Simulation summary

r²SCAN+U predicts that brannerite-type PuTi<sub>2</sub>O<sub>6</sub> has a fully spin-polarised energy range at the top of the valence band of 1.12 eV and a width of the fully spin-polarized energy window above the CBM of 0.88 eV. r²SCAN+rVV10 gives K2SrPaS4 in P2/m a m<sub>e</sub>* (DOS) of 5.3 m_0, an effective density of states in the conduction band at 300 K of 3.1e+20 cm^-3, a separation between the lowest conduction band and the next one of the same spin of 0.00 eV, an absolute energy difference between the majority- and minority-spin conduction band edges of 0.24 eV, an effective mass (holes) of 20 m_0 and a density of states effective mass of holes of 8.5 m_0. r²SCAN predicts that Y<sub>2</sub>NiRu<sub>3</sub> in #166 has an EFG tensor eigenvalue V<sub>zz</sub> for Ru of 3.72 ×10²¹ V/m², a ruthenium electric field gradient (EFG) asymmetry parameter of 0.08, an absolute value of the nuclear quadrupole coupling constant of ruthenium of 41.4 MHz and a highest ν<sub>NQR</sub>(Ru) of 12.4 MHz. r²SCAN gives Sc2Cr4Fe3C3 in C2/c an EFG tensor eigenvalue V<sub>zz</sub> for Sc of 1.54 ×10²¹ V/m², a scandium electric field gradient (EFG) asymmetry parameter of 0.66, an absolute value of the nuclear quadrupole coupling constant of scandium of 8.20 MHz and a highest ν<sub>NQR</sub>(Sc) of 1.68 MHz.